Q: What does DFT-r2SCAN give for TaRh2 (Cmcm, No. 63) (on the lattice of TaPt2)?
A: The average nearest-neighbor distance is 2.630 Å and the mean bond length between the Rh site and its 12 nearest neighbours is 2.833 Å.

Q: What does DFT-PBEsol give for TiPtCu (P4/nmm, No. 129)?
A: The formation enthalpy is -0.59 eV per atom.

Q: What does HSE06+D3 give for SnF4 (I-43m, No. 217) (remark: doubtful: two programs disagree under rVV10)?
A: The calculated Eg (direct) is 5.072 eV.

Task: estimate the DFT-PBEsol result for Ga4AlP2As3 (R3m, No. 160).
Answer: average electron effective mass 0.07 m0

Q: What does DFT-PBEsol give for Zr2Ti2Ru (R-3m)?
A: The volume is 17.9 Å^3/atom.

Task: estimate the DFT-r2SCAN result for ReB2 (P63/mmc).
Answer: mass per unit volume 12.95 g/cm3, average nearest-neighbor distance 1.899 Å, a-axis lattice constant 2.970 Å, unit-cell parameter c 13.95 Å and mean bond length between the Re site and its 10 nearest neighbours 2.332 Å
Measurements on ReB2 (hexagonal, P63/mmc) find a density of 12.68 g/cm³ (theoretical density).

Q: What does MS0 give for SrHfF6 (Fm-3m) (started as Fm-3m)?
A: The formation enthalpy is -3.93 eV per atom.

Q: What does MACE-MPA-0 (machine-learned potential) give for TaFe2Rh (I4/mmm, No. 139) (on the lattice of CrFe2Rh) (remark: without LO-TO splitting)?
A: The highest optical phonon frequency at Γ is 251 cm-1.

Task: estimate the LAK result for Pd2PtSn (P4/mmm, No. 123) (-3% biaxial strain in the (001) plane).
Answer: volume 16.7 Å^3/atom

Task: estimate the r2SCAN+rVV10 result for BaCuGe (P63/mmc, No. 194).
Answer: DOS within ~0.2 eV of EF 0.683 states/eV per atom

Q: What does PET-OMAD-S (machine-learned potential) give for ZrSeTe (F-43m)?
A: The longitudinal sound velocity vl (polycrystalline) is 3.165 km/s, the transverse sound velocity vt of the polycrystalline aggregate is 1.802 km/s and the Debye temperature from elastic constants is 197.5 K.

Task: estimate the DFT-r2SCAN result for CsRbLa2O4 (P-6m2, No. 187) (+3% biaxial strain in the (0001) plane, other dimensions held).
Answer: calculated bandgap 3.51 eV